Computed values

[DFT-r2SCAN] ZrWN2 in P-6, -2% equibiaxial strain in (0001): lattice constant a = 5.168 Å, unit-cell parameter c = 5.930 Å, density ρ = 11.01 g/cc, mean distance to the closest neighbouring atom = 2.082 Å, minimum distance from W to its nearest neighbors = 1.984 Å, distance from W to its farthest first-shell neighbor = 2.142 Å
[DFT-PBEsol] CaMn2O3 in Immm: atomic volume = 11.6 Å^3/atom
[DFT-r2SCAN] Fe5Sn7 in I4mm: lattice constant a = 8.509 Å, unit-cell parameter c = 6.545 Å, density ρ = 7.780 g/cc, mean distance to the closest neighbouring atom = 2.628 Å
[AM05] LaIr2GeSi in I4mm: density of states within about 0.2 eV of the Fermi energy = 0.384 states/eV per atom
[DFT-r2SCAN] Cd2HfZrN4 in P2/m: K_0 = 191 GPa
[RPA@r2SCAN] HfTaNb2W4 in C2/m: E_form = 0.05 eV/atom
[PET-OMAD-S+D3(BJ) (machine-learned potential)] In3Ga3NP4As in P1, +1.5% equibiaxial strain in (010): ΔE vs. the undeformed cell = 3.916 meV/atom, average of the two in-plane principal stresses (tension taken as positive) = 2.047 GPa
[DFT-PBEsol] CuCr2S4 in I4_1/amd, +2% equibiaxial strain in (001): out-of-plane strain normal to (001) = -2.076 %
[DFT-PBEsol] La2Zr2O7 pyrochlore, +1% equibiaxial strain in (001): conduction-band effective mass = 0.97 m_0
[r2SCAN+D3(BJ)] C6H4Br2O2S in Pc, +1% equibiaxial strain in (001): conduction-band effective mass = 0.99 m_0
[DFT-r2SCAN] Ba3Mn2O3S4 in P6_3: atomic volume = 22.1 Å^3/atom
[DD-r2SCANH] IF5 in Cmc2_1, +3% equibiaxial strain in (001): theoretical electronic band gap = 9.69 eV
[rev-vdW-DF2] Sn2ZrS4Te2 in P-3m1: E_form = -0.70 eV/atom
[DFT-PBEsol] Cs4NiPtSe4 in Cm: atomic volume = 31.5 Å^3/atom
[HSE06+D3(BJ)] SiH3BrClF in Pnma (remark: doubtful): conduction-band effective mass = 2.83 m_0
[DFT-HSE06] Pb3Cd2S5 in R3m: theoretical electronic band gap = 1.69 eV